Computed values

Calculations on a 2D sheet of In3GaSe4 (Cm, no. 8) (layer count 1) with revPBE+D3(BJ) yield a calculated band-gap energy of 1.64 eV. Calculations on a (100) slab of argutite (GeO2) (thickness t = 6.6 Å) with LAK yield a CBM depth below vacuum of 5.72 eV. With DFT (PBE), we obtain for the (001) surface of SnGe (Pmma) (6.3 Å film, hydrogen-capped) a CBM depth below vacuum of 4.38 eV. With DFT-LDA, we obtain for the MoGe (10-10) surface (P6/mmm, no. 191) (thickness t = 15.6 Å) (remark: doubtful: it includes the strain energy of another functional's geometry) a γ_surf of 2.07 J m-2.